compound, space group, case, method, remark, result
orthorhombic ordered LaGa0.5Al2.5(010) surface, Amm2, 6.6 Å thick film, r²SCAN+SOC, -, density of states within about 0.2 eV of the Fermi level 0.774 states/eV per atom
cubic Cs2NaTiBr6 (cesium sodium titanium bromide), Fm-3m, "(110) slab, 11.5 Å thick film", LDA, -, magnetic moment 0.1 μB per atom
monoclinic MoTaS2Se2, P2/m, "isolated sheet, thickness 1 layer", rVV10, doubtful, work function 5.9 eV
orthorhombic ZrNiInSe3 (zirconium nickel indium selenide), Cmcm, "Ni-site Co, 1 in every 6 substituted", HSE06, -, largest spin moment on one atom 2.432 μB
monoclinic Tl5F3Br2(010) surface, C2/m, 4.3 Å thick film, PBEsol, -, mean distance to the nearest neighbour 2.547 Å; distance between the film's outermost nuclei 4.077 Å; shortest distance between two atoms 2.373 Å
rhombohedral nickel phosphorus triselenide (NiPSe3), R-3, "isolated sheet, thickness 1 layer", r²SCAN+D3(BJ), not the ground state, cleavage energy 0.3 J/m²
BaCaGa, P4/nmm, -, PBEsol, -, density of states within about 0.4 eV of the Fermi level 1.258 states/eV per atom
orthorhombic PdCu2Se4 (palladium copper selenide), Imma, "neutral Se vacancy (next to 2 Cu and 2 Pd), 28 atoms/cell", HLE17, -, density of states within about 0.4 eV of the Fermi level 0.652 states/eV per atom
tetragonal In3CuAs2Te2, P-4m2, -, HSE06+SOC, -, calculated widest gap near the Fermi level 0.434 eV; calculated gap between filled and empty levels 0.434 eV
Pb2SnS3 (lead tin sulfide), -, "film, in (100) orientation,, approximately 8 Å thick, {110} in cubic notation, with zinc replacing the outermost lead", HISS+SOC, -, calculated band gap 1.5 eV
orthorhombic SrAu2SnS4 (strontium gold tin sulfide), I222, -, r2SCAN, -, lattice constant a 6.520 Å; lattice constant b 7.677 Å; lattice constant c 8.258 Å; density 5.853 g/cm³; mean distance to the nearest neighbour 2.424 Å; shortest distance between two atoms 2.318 Å
Co2CuAl2, I4/mmm, -, MACE-MPA-0 (machine-learned potential), doubtful: it relaxed to a cell whose proportions differ from the given one's by over 8%, shear modulus (Hill average) 61.64 GPa; Young's modulus (Hill average) 163.1 GPa; elastic constant C11 178.8 GPa; elastic constant C12 145.6 GPa; elastic constant C13 129.6 GPa; elastic constant C33 218.6 GPa